Computed values

NiSi(010) (clean surface, Pnma indexing, b = shortest axis), P atom (in Cl2P; bonded to 2 Cl, and to 2 Si of the surface) of reacted PCl3 (split into Cl2P (on Ni and Si) and Cl (on Si)), at a coverage of 0.89/nm² by RPBE ΔSCF on r2SCAN+rVV10 geometries (remark: its lab check passed, but had no case like this; the thin slab distorts; the surface is metastable, as it has a lower form; other products may be lower) -> core-level P 2p3/2 binding energy (from the Fermi level, calibrated to one measured line) 131.10 eV
reaction RuO(PhEt)* → Ru(PhEt)* + O* on Ru(0001), PhEt: ethylbenzene by rev-vdW-DF2 (remark: this method missed its lab check) -> activation barrier from the adsorbed reactant 0.15 eV
amorphous indium gallium zinc oxide with an atomic ratio of In:Ga:Zn = 10:1:1, O atom (bonded to 3 In; 3.62 Å from the defect) at interstitial H (charge +1; as a hydroxyl; nearest metals In at 2.5 Å, In at 2.7 Å, Ga at 2.7 Å, In at 2.8 Å and In at 2.9 Å) by HSE06 on r2SCAN geometries (remark: such values missed their lab check; a learned potential made the glass; includes a lasting rearrangement of the glass) -> quadrupole coupling C_Q of ¹⁷O 3.86 MHz
TaFeP [Pnma], structure optimized with r2SCAN, axes chosen so that c > a > b by HSE06 + Boltzmann transport with a constant relaxation time (remark: the same calculation in r2SCAN missed its lab check on Hall coefficients for a constant mean free path) -> ordinary weak-field Hall coefficient at 295 K (negative if electron-like) (field along a) -8.47 ×10⁻¹⁰ m³/C, ordinary weak-field Hall coefficient at 295 K (negative if electron-like) (field along b) 5.38 ×10⁻¹⁰ m³/C, ordinary weak-field Hall coefficient at 295 K (negative if electron-like) (field along c) -5.67 ×10⁻¹⁰ m³/C, ordinary weak-field Hall coefficient at 295 K (negative if electron-like) (averaged over directions) -2.92 ×10⁻¹⁰ m³/C
baddeleyite-type hafnium dioxide, silicon–vacancy defect pair (Si_{Hf}–V_{O}), charge +1, spin 1/2, on the O site with 3 Hf at a mean 2.08 Å, about C1 symmetry, nucleus: O with 4 Hf at 2.11 to 2.30 Å, 2.11 Å from the atom with the most spin by HSE06 (remark: this charge is never the stable one) -> net p spin on the atom (in its PAW sphere) 0.007 electrons
reaction 1/2 [RhCl(CO)2]2(g) + 1/2 SiH4(g) → Rh(s) + 1/2 SiCl2(g) + 2 CO(g) + H2(g) by RPBE//rev-vdW-DF2 (remark: this method missed its lab check, putting depositions too far uphill) -> electronic reaction energy 1.62 eV, reaction free energy with each gas at 1 bar (200 °C) -0.18 eV, reaction free energy with each gas at 1 bar (300 °C) -0.52 eV, reaction free energy with each gas at 1 bar (400 °C) -0.86 eV
AlMe2Cl adsorbed on diamond(100)-(2×1), with one H on each dimer atom, non-dissociative adsorption, θ = 0.99 nm⁻² by RPA+rSE@PBEsol//r2SCAN+rVV10 (remark: not checked against measurements; counts from the monomer, though the vapour can be largely dimers) -> adsorption energy (negative if bound) -0.42 eV
SiH3OCH(CH2N(CH3)2)(CH3)* on Ni-terminated δ-Ni2Si(100) (b < a < c setting) by detailed balance with unit sticking on r2SCAN+rVV10//rev-vdW-DF2 (remark: the same calculation in rev-vdW-DF2 missed its lab check on binding energies; some starts fell apart, so it may be short-lived) -> log10 of the desorption rate constant in s⁻¹ (200 °C) -17.7, log10 of the desorption rate constant in s⁻¹ (300 °C) -11.2, log10 of the desorption rate constant in s⁻¹ (400 °C) -6.7
amorphous SiO2 film surface with an areal OH density of 4.1/nm², reaction O-[C3H9Si]* + Hf(NO3)4 → O-Hf(NO3)3* + [C3H9Si]NO3 at a full inhibitor layer of (dimethylamino)trimethylsilane (bound by SiMe3(NMe2) + H* → SiC3H9* + C2H7N; 2.8 per nm²), less one molecule per cell,, in-plane cell area 1.45 nm², pressure of the gas 10 Pa by transition-state theory on optB88-vdW//r2SCAN+rVV10 (remark: not checked against measurements; one patch of a glass that a learned potential made; the slab has a lower form; with estimated vibrations) -> log10 of the rate constant of the reaction from the adsorbed state in s⁻¹ (250 °C) -6.1
titanium disilicide (TiSi2) [Fddd], phosphorus interstitial (P_{i}), energetically most favorable site, gaseous P2 as the P reservoir by r2SCAN+rVV10 on rescaled r2SCAN geometries (remark: not checked against measurements; a lower, broken-up form of the interstitial isn't counted) -> solution energy (without zero-point energy) 1.09 eV, solution energy (with zero-point energy from r2SCAN) 1.12 eV
amorphous InGaZnO4 generated with a cooling rate of 270 K/ps, O atom (bonded to 2 In and 1 Zn; 3.63 Å from the defect) at an O vacancy (charge +2; the missing O was bonded to 2 In and 1 Ga; nearest metals Ga at 1.9 Å, In at 2.4 Å, In at 2.6 Å, Ga at 3.5 Å and Ga at 3.5 Å) by r²SCAN (remark: such values missed their lab check; a learned potential made the glass) -> quadrupole coupling C_Q of ¹⁷O 5.35 MHz, field-gradient asymmetry η 0.86
amorphous oxide of In and Ga in the atomic ratio 1:2, O atom (neighbours Ga at 1.85 Å (which has 5 O), Ga at 1.93 Å (4 O), In at 2.09 Å (6 O); 3.81 Å from the defect) at interstitial H (charge -1; as H on metal; nearest metals In at 1.8 Å, Ga at 1.9 Å, Ga at 3.2 Å, In at 3.3 Å and Ga at 3.7 Å) by HSE06 ΔSCF on r2SCAN geometries (remark: not checked against measurements; a learned potential made the glass; usually not the lowest form at this charge; without the cell's charged background, about 0.2 eV higher per unit of positive charge) -> core-level O 1s binding-energy shift (relative to its element's mean in the defect-free film) -0.56 eV